Computed values

Compound  Space group  Theory  Remark  Result
SnGeI4  P2/m  rVV10  -  atomic volume 39 Å³ per atom
K6Cl5Br  P2/m, No. 10  MACE-MPA-0 (machine-learned potential)  without LO-TO splitting  highest phonon wavenumber at q = 0 (without LO–TO splitting) 181 cm-1